[r2SCAN+U] monoclinic Mn3Ni2O8 (C2/m): enthalpy of formation = -1.67 eV atom⁻¹
[PBE] rhombohedral CaN2Sn (R-3m): enthalpy of formation = -0.40 eV atom⁻¹
[r²SCAN] EuTl2 (P63/mmc): enthalpy of formation = -0.44 eV atom⁻¹
[r²SCAN] hexagonal CaIn2Ni3 (P6/mmm): enthalpy of formation = -0.24 eV atom⁻¹
[r²SCAN] monoclinic NbOCl2 (niobium(IV) oxychloride) (C2): enthalpy of formation = -2.08 eV atom⁻¹ [observed: formation enthalpy -185.1 kcal/mol (298 K)]
[PBE] monoclinic LiN3Si2 (Cc): enthalpy of formation = -1.07 eV atom⁻¹
[PBE] Sc3SiC (P4/mbm): enthalpy of formation = -0.69 eV atom⁻¹
[r²SCAN] wurtzite-derived zinc titanium nitride: enthalpy of formation = -1.06 eV atom⁻¹
[r²SCAN] monoclinic Cu2O3Tc (C2/m): enthalpy of formation = -0.99 eV atom⁻¹
[r²SCAN] orthorhombic BiCsPt3 (Cmcm): enthalpy of formation = -0.18 eV atom⁻¹
[r2SCAN+U] tetragonal Cu2O4W (I4_1/a): enthalpy of formation = -1.31 eV atom⁻¹
[r2SCAN+rVV10] TlTaOCl4 (C2/m): enthalpy of formation = -1.87 eV atom⁻¹
[r²SCAN] orthorhombic Fe3Ga2InMn6 (Imm2): enthalpy of formation = -0.05 eV atom⁻¹
[r2SCAN+rVV10] rhombohedral CsSe2Zr (R-3m): enthalpy of formation = -1.56 eV atom⁻¹
[r²SCAN] LiMoF4 (I41md): enthalpy of formation = -2.79 eV atom⁻¹
[r²SCAN] HfOS (P213): enthalpy of formation = -2.81 eV atom⁻¹
[r²SCAN] Gd2Ni2Ga (Immm): enthalpy of formation = -0.50 eV atom⁻¹
[r²SCAN] orthorhombic BLaRh2 (Cmcm): enthalpy of formation = -0.76 eV atom⁻¹
[PBEsol] monoclinic Hf3Lu4N4S6 (Pm): enthalpy of formation = -1.89 eV atom⁻¹
[r²SCAN] TlOF (Pnma): enthalpy of formation = -1.40 eV atom⁻¹
[r2SCAN+rVV10] orthorhombic Hf3Ni4Sb4 (Amm2): enthalpy of formation = -0.67 eV atom⁻¹
[PBE] Ag2O (I41/amd): enthalpy of formation = -0.02 eV atom⁻¹ [observed: Ag2O (cubic, Pn-3m): formation enthalpy -7.2 kcal/mol (298 K)]
[r²SCAN] orthorhombic AsCNb2V (Cmcm): enthalpy of formation = -0.67 eV atom⁻¹
[r²SCAN] NaEuTiO4 (P4/nmm): enthalpy of formation = -2.99 eV atom⁻¹
[HSE06] tetragonal KLiSe (P4/nmm): enthalpy of formation = -1.33 eV atom⁻¹
[r²SCAN] tetragonal MgSnTi (P4/nmm): enthalpy of formation = -0.28 eV atom⁻¹
[r2SCAN+U] MnCrCl4 (Fdd2): enthalpy of formation = -1.47 eV atom⁻¹
[r²SCAN] LiCo6P4 (P-6m2): enthalpy of formation = -0.56 eV atom⁻¹
[r²SCAN] RbFeMo2O8 (P-3): enthalpy of formation = -2.08 eV atom⁻¹
[r2SCAN+U] cubic Br10Ce3Cs (Fm-3m): enthalpy of formation = -2.21 eV atom⁻¹
[r²SCAN] hexagonal BBe3Cr2 (P6_3/mmc), spin polarization neglected: enthalpy of formation = -0.21 eV atom⁻¹
[r2SCAN+rVV10] orthorhombic Ba5I4O3 (Imm2): enthalpy of formation = -2.51 eV atom⁻¹